DFT results

crystal & case & functional & remark & result \\
\hline
M-phase (P21/c) HfO$_{2}$ ($\bar{1}$11) film with 5 layers of metal ions and vacuum on both sides & at +1.5% biaxial strain, bare & r2SCAN+rVV10 & not checked against measurements; the k-mesh can miss a band edge & depth of the bulk conduction band minimum below the mean vacuum level of the two faces 2.60 eV \\
M-phase (P21/c) ZrO$_{2}$ (111) film with 5 layers of metal ions and vacuum on both sides & at -1.5% biaxial strain, bare & r2SCAN+rVV10 & not checked against measurements; the k-mesh can miss a band edge & depth of the bulk conduction band minimum below the mean vacuum level of the two faces 3.07 eV \\
a free-standing (001) film of 6 cation layers cut from tetragonal (P42/nmc) Hf0.5Zr0.5O2 & indexed on a 3.6 × 3.6 × 5.2 Å cell, Hf and Zr in alternate planes, with 2 × (O replaced by NH) on each face per 26 Å² cell & one-shot HSE06 on r2SCAN+rVV10 orbitals and geometries & not checked against measurements; it may have no barrier to the lower form; sensitive to the arrangement of H; only metastable; the k-mesh can miss a band edge & depth of the bulk conduction band minimum below the mean vacuum level of the two faces 1.08 eV \\
isolated slab of 6 cation layers cleaved from bulk brookite TiO$_{2}$ parallel to (100) & indexed on a 9.2 × 5.4 × 5.1 Å cell, with 1 × (O replaced by 2 F) on each face per 28 Å² cell & one-shot HSE06 on r2SCAN+rVV10 orbitals and geometries & not checked against measurements; one-shot gaps come out too wide in this compound; the k-mesh can miss a band edge & depth of the conduction band minimum below the vacuum level, averaged over both faces 5.16 eV; calculated band gap E$_{g}$ (counting any surface states) 4.33 eV \\